Calculated properties

| compound | space group | method | result |
|---|---|---|---|
| NbCr3C3 | R3m | r2SCAN | G 96 GPa; E-modulus 244 GPa |
| MnFe2F8 | Cmmm | HSE06 | average volume per atom 13.6 Å³/atom |
| CoPtSn2 | P-3m1 | PBEsol | density 11.26 g/cm³; ΔE vs. competing phases 21 meV per atom; DOS at the Fermi level 0.55 per eV per atom |
| BaV3NS4 | P21 | r2SCAN | density 3.83 g/cm³; ΔE vs. competing phases 101 meV per atom; atomisation energy per atom 5.08 eV atom⁻¹ |
| La3Ag3Al2 | Cm | r2SCAN | ΔEf -0.39 eV atom⁻¹ |
| HfGe3 | Cmcm | r2SCAN | average volume per atom 19.1 Å³/atom |
| AlB3C3 | C2/m | r2SCAN | density 2.55 g/cm³; ΔE vs. competing phases 63 meV per atom; atomisation energy per atom 6.50 eV atom⁻¹ |
| KCd4BiAs4 | P2/m | r2SCAN+rVV10 | average volume per atom 25.3 Å³/atom |